{"formula": "C13H12O5", "sg": "P2_1", "xc": "r2SCAN+rVV10", "average net Bader charge per C atom [e]": 0.34, "average net Bader charge per H atom [e]": 0.13, "average net Bader charge per O atom [e]": -1.19}
{"formula": "BaGeN2", "sg": "I-42d", "xc": "DFT-r2SCAN", "average net Bader charge per Ba atom [e]": 1.43, "average net Bader charge per Ge atom [e]": 1.98, "average net Bader charge per N atom [e]": -1.70}
{"formula": "NiRuIr2", "sg": "P4/mmm", "xc": "DFT-r2SCAN", "average net Bader charge per Ni atom [e]": 0.28, "average net Bader charge per Ru atom [e]": 0.31, "average net Bader charge per Ir atom [e]": -0.30}
{"formula": "SiOF2", "sg": "Pnna", "xc": "r2SCAN+rVV10", "average net Bader charge per Si atom [e]": 3.37, "average net Bader charge per O atom [e]": -1.66, "average net Bader charge per F atom [e]": -0.86}
{"formula": "MgNi3Si2", "sg": "P6/mmm", "xc": "DFT-r2SCAN", "average net Bader charge per Mg atom [e]": 1.66, "average net Bader charge per Ni atom [e]": -0.61, "average net Bader charge per Si atom [e]": 0.09}
{"formula": "Li2SiSeS2", "sg": "Cmc2_1", "xc": "DFT-r2SCAN", "average net Bader charge per Li atom [e]": 0.89, "average net Bader charge per Si atom [e]": 2.50, "average net Bader charge per Se atom [e]": -1.26, "average net Bader charge per S atom [e]": -1.51}
{"formula": "Fe3NiRh12", "sg": "P4/mmm", "xc": "DFT-r2SCAN", "average net Bader charge per Fe atom [e]": 0.79, "average net Bader charge per Ni atom [e]": 0.28, "average net Bader charge per Rh atom [e]": -0.22}
{"formula": "Ag7Al", "sg": "P4/mmm", "xc": "DFT-r2SCAN", "average net Bader charge per Ag atom [e]": -0.15, "average net Bader charge per Al atom [e]": 1.02}